First-principles data

- Pt₂Si [I4/mmm, no. 139], complex formed by an interstitial N atom and a missing Si atom, in a hole beside the vacant site: r2SCAN + defect scattering theory (remark: not checked against measurements) direction-averaged residual resistivity per atomic percent in the dilute limit 25.2 μΩ cm per at.%, specific residual resistivity along the a axis (dilute limit) 31.8 μΩ cm per at.%, specific residual resistivity along the c axis (dilute limit) 12.1 μΩ cm per at.%
- Nb [Im3̄m, no. 229], complex formed by an interstitial N atom and a lattice vacancy: PBEsol + defect scattering theory dilute-limit defect resistivity per at.% 8.08 μΩ cm per at.%
- Ru₂Al₃ [I4/mmm, no. 139], O at a vacancy of Ru near Ru on Al's site, replacing one 2a Al atom: r2SCAN + defect scattering theory (remark: not checked against measurements) direction-averaged residual resistivity per atomic percent in the dilute limit 85.4 μΩ cm per at.%, specific residual resistivity along the a axis (dilute limit) 60.0 μΩ cm per at.%, specific residual resistivity along the c axis (dilute limit) 136 μΩ cm per at.%
- Ti5Si3 [P63/mcm], Cl on Si's site near Si on Ti's site, replacing one 4d Ti atom: PBEsol + defect scattering theory (remark: not checked against measurements; only the initial slope, as a whole at.% may add far less; probably only metastable against splitting into two defects) direction-averaged residual resistivity per atomic percent in the dilute limit 91.1 μΩ cm per at.%
- Al₃Ti [I4/mmm, no. 139], complex formed by an interstitial N atom and a missing Ti atom, tetragonal D0_22-ordered, space group I4/mmm (No. 139): RPBE + defect scattering theory (remark: not checked against measurements) direction-averaged residual resistivity per atomic percent in the dilute limit 34.5 μΩ cm per at.%
- NiSi₂ [Fm3̄m, no. 225], added Al atom, Si-site kick-out, with the displaced Si kept in the cell: r2SCAN + defect scattering theory (remark: not checked against measurements; the real crystal may never be dilute in its defects; less reliable, as a host atom has left its site) dilute-limit defect resistivity per at.% 26.9 μΩ cm per at.%
- HfSi [Pnma, no. 62], added Hf atom, Si-site kick-out, with the displaced Si kept in the cell: LAK + defect scattering theory (remark: not checked against measurements; only the initial slope, as a whole at.% may add far less; less reliable, as a host atom has left its site; spin-orbit coupling would change it) direction-averaged residual resistivity per atomic percent in the dilute limit 123 μΩ cm per at.%
- HfAl [Cmcm, no. 63], complex formed by an interstitial C atom and a missing Al atom, in a hole beside the vacant site: r2SCAN + defect scattering theory (remark: not checked against measurements) direction-averaged residual resistivity per atomic percent in the dilute limit 31.7 μΩ cm per at.%, specific residual resistivity along the a axis (dilute limit) 13.8 μΩ cm per at.%, b-axis residual resistivity per atomic percent in the dilute limit 43.2 μΩ cm per at.%, specific residual resistivity along the c axis (dilute limit) 38.0 μΩ cm per at.%
- Al₃Li [Pm3̄m, no. 221], complex formed by an interstitial O atom and a missing Li atom: PBEsol + defect scattering theory (remark: not checked against measurements; probably only metastable against splitting into two defects) dilute-limit defect resistivity per at.% 7.36 μΩ cm per at.%
- CuAl₂ [I4/mcm, no. 140], complex formed by an interstitial O atom and a missing Cu atom: LAK + defect scattering theory (remark: not checked against measurements) direction-averaged residual resistivity per atomic percent in the dilute limit 11.9 μΩ cm per at.%
- Rh [Fm3̄m, no. 225], complex formed by an interstitial C atom and a lattice vacancy: LAK + defect scattering theory dilute-limit defect resistivity per at.% 4.12 μΩ cm per at.%
- Al₃Ir [P6₃/mmc, no. 194], rearranged defect that started as C on the Ir site: PBEsol + defect scattering theory (remark: not checked against measurements; the lattice has imaginary phonons in one or more functionals; may not be converged with the cell's size; a host atom left its site as it relaxed; may depend on the cell's size) direction-averaged residual resistivity per atomic percent in the dilute limit 93.1 μΩ cm per at.%
- RuAl [Pm-3m], H at a vacancy of Ru near Ru on Al's site: RPBE + defect scattering theory (remark: not checked against measurements; it's magnetic in only some functionals) dilute-limit defect resistivity per at.% 13.8 μΩ cm per at.%
- VSi₂ [P6₂22, no. 180], complex formed by an interstitial B atom and a missing vanadium atom, in a hole beside the vacant site: LAK + defect scattering theory (remark: not checked against measurements; only the initial slope, as a whole at.% may add far less) direction-averaged residual resistivity per atomic percent in the dilute limit 91.9 μΩ cm per at.%
- LiAl [Fd3̄m, no. 227], complex formed by an interstitial N atom and a missing Li atom: RPBE + defect scattering theory (remark: not checked against measurements; only metastable, as the same atoms are lower as a pair) dilute-limit defect resistivity per at.% 127 μΩ cm per at.%
- Al₃V [I4/mmm, no. 139], complex formed by an interstitial C atom and a missing Al atom, D022-type structure, Al vacancy at 4d: PBEsol + defect scattering theory (remark: not checked against measurements; only the initial slope, as a whole at.% may add far less) direction-averaged residual resistivity per atomic percent in the dilute limit 84.2 μΩ cm per at.%
- Al₂Ca [Fd3̄m, no. 227], complex formed by an interstitial O atom and a missing Ca atom: r2SCAN + defect scattering theory (remark: not checked against measurements) dilute-limit defect resistivity per at.% 16.2 μΩ cm per at.%
- Al8Mo3 [C2/m], interstitial O next to a vacancy of Al, vacancy on the 4i Al site whose nearest neighbor is Al at 2.68 Å, cell with β = 101°: PBEsol + defect scattering theory (remark: not checked against measurements; only the initial slope, as a whole at.% may add far less; may not be converged with the cell's size) direction-averaged residual resistivity per atomic percent in the dilute limit 1840 μΩ cm per at.%
- Al₅W [P6₃22, no. 182], complex formed by an interstitial C atom and a missing Al atom, V_Al(6g): RPBE + defect scattering theory (remark: not checked against measurements; only the initial slope, as a whole at.% may add far less) direction-averaged residual resistivity per atomic percent in the dilute limit 51.9 μΩ cm per at.%
- CoSi₂ [Fm3̄m, no. 225], added Ge atom, Co-site kick-out, with the displaced Co kept in the cell: LAK + defect scattering theory (remark: not checked against measurements; less reliable, as a host atom has left its site; probably only metastable against splitting into two defects) dilute-limit defect resistivity per at.% 16.5 μΩ cm per at.%
- PdSi [Pnma, no. 62], rearranged defect that replaces one Pd with C: r2SCAN + defect scattering theory (remark: not checked against measurements; less reliable, as a host atom has left its site) direction-averaged residual resistivity per atomic percent in the dilute limit 34.6 μΩ cm per at.%, specific residual resistivity along the a axis (dilute limit) 24.8 μΩ cm per at.%, b-axis residual resistivity per atomic percent in the dilute limit 36.0 μΩ cm per at.%, specific residual resistivity along the c axis (dilute limit) 43.0 μΩ cm per at.%
- Cu₂Al₃ [P3̄m1, no. 164], Cl at a vacancy of Cu near Cu on Al's site, in place of one Al atom on the 2d site: r2SCAN + defect scattering theory (remark: not checked against measurements) direction-averaged residual resistivity per atomic percent in the dilute limit 31.6 μΩ cm per at.%, specific residual resistivity along the a axis (dilute limit) 28.0 μΩ cm per at.%, specific residual resistivity along the c axis (dilute limit) 38.6 μΩ cm per at.%
- Ni₂Al₃ [P3̄m1, no. 164], O at a vacancy of Ni near Ni on Al's site, replacing one 1a Al atom: PBEsol + defect scattering theory (remark: not checked against measurements; it's magnetic in only some functionals) direction-averaged residual resistivity per atomic percent in the dilute limit 39.9 μΩ cm per at.%
- Al₃Ni [Pnma, no. 62], complex formed by an interstitial N atom and a missing Ni atom: LAK + defect scattering theory (remark: not checked against measurements) direction-averaged residual resistivity per atomic percent in the dilute limit 44.7 μΩ cm per at.%